Computed values

* Ca3Pd2Au (Cmmm), (010) face, 14.8 Å film: DFT-r2SCAN average nearest-neighbor distance 2.958 Å, slab thickness between the outermost nuclei 12.79 Å, shortest nearest-neighbor distance 2.882 Å